Simulation summary

half-Heusler TiNiPb (F-43m)
functional: LDA (VWN)
hole mass (harmonic mean over directions): 0.829 m_e

Li2MnSiSe4 (I-42m, tetragonal), +2.25% biaxial strain in the (001) plane
functional: PBEsol+SOC
remark: doubtful
hole mass (harmonic mean over directions): 0.645 m_e

Al2SeSCl2 (Pm, monoclinic), +2.4% uniaxial strain along [010]
functional: LDA
remark: doubtful
hole mass (harmonic mean over directions): 1.369 m_e

Ba2Cu2Cd2Te5 (C2/m)
functional: GAM
hole mass (harmonic mean over directions): 0.272 m_e